First-principles data

| formula | space group | theory | remark | top optical phonon [cm⁻¹] |
|---|---|---|---|---|
| Cd2Zn2S3Se | Pmm2 | PET-MAD-S 1.6 (machine-learned potential) | without LO-TO splitting | 310 |